Simulation summary

Mg<sub>5</sub>Ni<sub>6</sub>Al in Immm by GGA-PBEsol (remark: without LO-TO splitting) → highest Γ-point phonon frequency 345 cm-1
Bi<sub>5</sub>As<sub>4</sub>Te in Immm by PET-OMat-S (machine-learned potential) (remark: without LO-TO splitting) → highest Γ-point phonon frequency 153 cm-1
NiPtIn<sub>3</sub> in P2/m by PET-OMat-S (machine-learned potential) (remark: without LO-TO splitting) → highest Γ-point phonon frequency 194 cm-1
ScHfYTi5 in Amm2 by MACE-MPA-0 (machine-learned potential) (remark: without LO-TO splitting) → highest Γ-point phonon frequency 203 cm-1
Pd<sub>5</sub>S in C2/m by r2SCAN meta-GGA (remark: without LO-TO splitting) → highest Γ-point phonon frequency 325 cm-1
Sr<sub>2</sub>N in R-3m by rev-vdW-DF2 (remark: without LO-TO splitting) → highest Γ-point phonon frequency 361 cm-1
CsBe<sub>2</sub>I<sub>5</sub> in C2 by HSE12+SOC (remark: without LO-TO splitting) → highest Γ-point phonon frequency 498 cm-1
CdBr<sub>2</sub>, two-dimensional crystal, +1% uniaxial strain in its plane, at right angles to a shortest lattice vector by GGA-PBEsol (remark: without LO-TO splitting) → highest Γ-point phonon frequency 178 cm-1